Calculated properties

elpasolite F6NaRb2Ti, sulfur replacing fluorine, sublattice concentration 1/24 by r²SCAN+D3(BJ) (remark: doubtful: the cells may differ in a second way, such as a distortion that only some of them made, so their differences needn't come from the stated change) → substitution energy E_sub 2.57 eV
GeSnSr (No. 156), indium replacing tin, sublattice concentration 1/9 by GAM (remark: doubtful) → substitution energy E_sub 0.17 eV
CuC2N3 (Cmcm), Ir substituting for Cu, 1 in 6 by TM (remark: doubtful: it includes the strain energy of another functional's geometry) → substitution energy E_sub 2.91 eV
Y5SbSe4 (C2/m), P substituting for Se (site 2 of 2), 1 in 20 by SevenNet-l3i5 (machine-learned potential) → substitution energy E_sub -0.40 eV
Mn2SiW (No. 123), arsenic replacing silicon, sublattice concentration 1/8 by r2SCAN (remark: doubtful) → substitution energy E_sub 1.44 eV
C2MoNb2Ta (No. 156), boron replacing carbon (next to 6 Nb), sublattice concentration 1/8 by optPBE-vdW (remark: doubtful: it includes the strain energy of another functional's geometry) → substitution energy E_sub 0.62 eV
CGaTi2 MAX phase (No. 194), copper replacing titanium, sublattice concentration 1/16 by r2SCAN → substitution energy E_sub 3.70 eV
InSb-IV (No. 63), bismuth replacing indium (site 2 of 2), sublattice concentration 1/12 by GAM (remark: doubtful: it includes the strain energy of another functional's geometry) → substitution energy E_sub -0.01 eV